Computed values

Compound	Case	Functional	Remark	Change in s-orbital occupation in the atomic sphere relative to the same atom in the defect-free structure
amorphous InGaZnO4 of low density (5.53 g/cm³)	In atom (with a share of the trapped electrons; neighbours O at 2.09, 2.12, 2.14 and 2.23 Å; nearest metal In at 2.77 Å; 5.63 Å from the defect) at interstitial H (charge -1; as a hydroxyl; nearest metals Zn at 2.4 Å, Zn at 2.4 Å, Ga at 2.5 Å, In at 2.9 Å and Ga at 2.9 Å)	DFT (r2SCAN)	a learned potential made the glass; metals trap two of the electrons, and in HSE06 such forms are almost never as stable as charge +1; includes a lasting rearrangement of the glass	0.07